Computed values

- LiMnFeO4 [Imma], at 300 K: r2SCAN+U ω at 50% κph accumulation 76 cm-1, ω at 90% κph accumulation 173 cm-1
- Zn2MgTeO6 [C2/c, no. 15], holes: HSE06 + SOC peak relaxation-time-normalized power factor at 300 K 23 ×10¹⁰ W/(m K² s), peak relaxation-time-normalized power factor at 600 K 29 ×10¹⁰ W/(m K² s), peak relaxation-time-normalized power factor at 900 K 30 ×10¹⁰ W/(m K² s)
- NiSc3Si3 [C2/m, no. 12]: r²SCAN (remark: without LO-TO splitting) highest optical phonon frequency at Γ 391 cm-1
- Cu2Ag2O3 [I4_1/amd, no. 141], at 600 kelvin: r²SCAN median free path ℓ of the phonons that carry heat 4.2 nm, median group velocity of heat-carrying phonons 2.0 km s⁻¹, median phonon lifetime (heat-carrying modes) 1.6 ps